Computed values

Calculations on tetragonal Ge1 Si3 in No. 115 (+1.5% shear strain between [110] and [001]) with DFT-PBEsol yield a mean distance to the nearest neighbour of 2.366 Å, a shortest distance from Si to its first shell of neighbours of 2.357 Å and a longest distance from Si to its first shell of neighbours of 2.404 Å.
Calculations on hexagonal Si1 Sn1 in No. 187 (-2.4% biaxial strain in the (0001) plane, other dimensions held) with DFT-r2SCAN yield a mean distance to the nearest neighbour of 2.452 Å, a shortest distance from Si to its first shell of neighbours of 2.348 Å and a longest distance from Si to its first shell of neighbours of 2.556 Å.
Calculations on rock-salt BaS (+1.5% biaxial strain in the (111) plane, other dimensions held) with DFT-r2SCAN yield a mean distance to the nearest neighbour of 3.243 Å, a shortest distance from S to its first shell of neighbours of 3.243 Å and a longest distance from S to its first shell of neighbours of 3.243 Å.
With DFT-PBEsol, we obtain for orthorhombic intermetallic NbIr in No. 51 (on the lattice of WIr) a mean distance to the nearest neighbour of 2.685 Å and a mean distance from the Nb site to its 12 nearest neighbours of 2.755 Å.
With DFT-PBEsol, we obtain for rhombohedral mercury cadmium sulfide HgCdS2 in No. 160 (on the lattice of HgZnS2) a mean distance to the nearest neighbour of 2.427 Å and a mean distance from the Cd site to its 4 nearest neighbours of 2.425 Å.
With DFT-PBEsol, we obtain for hexagonal potassium zinc arsenide KZnAs in No. 194 (on the lattice of KZnSb) a mean distance to the nearest neighbour of 2.960 Å and a mean distance from the As site to its 3 nearest neighbours of 2.598 Å.
Calculations on tetragonal tin silicide SnSi7 in No. 121 (on the lattice of GeSi7) with DFT-r2SCAN yield a mean distance to the nearest neighbour of 2.336 Å and a mean distance from the Sn site to its 4 nearest neighbours of 2.515 Å.
With DFT-PBEsol, we obtain for trigonal Ga1 H1 Si1 Sr1 in No. 156 (+2% biaxial strain in the (0001) plane, other dimensions held) (remark: doubtful) a mean distance to the nearest neighbour of 2.121 Å.
With DFT-PBEsol, we obtain for tetragonal B1 In1 N2 in No. 115 (+1% biaxial strain in the (110) plane, other dimensions held) a mean distance to the nearest neighbour of 1.787 Å, a shortest distance from In to its first shell of neighbours of 2.122 Å and a longest distance from In to its first shell of neighbours of 2.122 Å.
Calculations on rhombohedral potassium cadmium antimonide K4CdSb2 in No. 166 (on the lattice of K4CdAs2) with DFT-r2SCAN yield a mean distance to the nearest neighbour of 3.057 Å and a mean distance from the Sb site to its first shell of neighbours of 2.595 Å.
With DFT-PBEsol, we obtain for fluorite-type PtGa2 in Fm-3m (+1.12% shear strain between [110] and [001]) a mean distance to the nearest neighbour of 2.560 Å, a shortest distance from Pt to its first shell of neighbours of 2.560 Å and a longest distance from Pt to its first shell of neighbours of 2.567 Å.
With DFT-r2SCAN, we obtain for Rb2WCl6 in Fm-3m (on the lattice of Cs2WCl6) a mean distance to the nearest neighbour of 2.661 Å and a mean distance from the Rb site to its 12 nearest neighbours of 3.641 Å.
Calculations on the aluminum arsenide AlAs (+1.5% biaxial strain in the (110) plane, other dimensions held) with DFT-PBEsol yield a mean distance to the nearest neighbour of 2.478 Å, a shortest distance from As to its first shell of neighbours of 2.478 Å and a longest distance from As to its first shell of neighbours of 2.489 Å.
Calculations on trigonal indium aluminum arsenide In2AlAs3 in No. 156 (on the lattice of In2AlSb3) with DFT-PBEsol yield a mean distance to the nearest neighbour of 2.723 Å and a mean distance from the As site to its 4 nearest neighbours of 2.772 Å.
Calculations on trigonal barium magnesium antimonide BaMg2Sb2 in No. 164 (+1.6% biaxial strain in the (0001) plane, other dimensions held) with DFT-PBEsol yield a mean distance to the nearest neighbour of 3.030 Å, a shortest distance from Sb to its first shell of neighbours of 2.908 Å and a longest distance from Sb to its first shell of neighbours of 2.929 Å.
With DFT-PBEsol, we obtain for trigonal scandium aluminum nitride Sc3AlN4 in No. 156 (on the lattice of Ga3AlN4) a mean distance to the nearest neighbour of 1.901 Å and a mean distance from the Sc site to its 4 nearest neighbours of 1.961 Å.